Calculated properties

Task: estimate the r2SCAN result for Gd_Zr in zircon-type ZrSiO4.
Answer: Bader charge of the Gd atom in charge state -1 2.27 e

Q: What does r2SCAN give for Gd_Zr in HfZrO4 in #2 (alloy with ordered site occupancies)?
A: The Bader charge of the Gd atom in charge state +1 is 2.19 e and the Bader charge of the Gd atom in charge state -1 is 2.19 e.

Task: estimate the r2SCAN result for Gd_Al in B3 AlAs (remark: this charge state isn't settled).
Answer: Bader charge of the Gd atom in charge state 0 1.65 e

Task: estimate the r2SCAN result for Gd on Si's site in 4H-SiC in P63mc (on the 2a site with 4 C neighbours at a mean 1.88 Å).
Answer: Bader charge of the Gd atom in charge state +1 1.74 e, Bader charge of the Gd atom in charge state 0 1.69 e and Bader charge of the Gd atom in charge state -1 1.68 e

Task: estimate the r2SCAN result for Gd_Y in C-type Y2O3 (24d Wyckoff site with 6 oxygen neighbors, average site–O distance 2.28 Å) (remark: this charge state isn't settled; may be far off, from a poor partition).
Answer: Bader charge of the Gd atom in charge state +2 2.12 e and Bader charge of the Gd atom in charge state -1 2.04 e

Q: What does r2SCAN give for Gd_Si in diamond cubic Si in #227 (remark: may be far off, from a poor partition)?
A: The Bader charge of the Gd atom in charge state +1 is 1.43 e, the Bader charge of the Gd atom in charge state 0 is 1.46 e and the Bader charge of the Gd atom in charge state -1 is 1.48 e.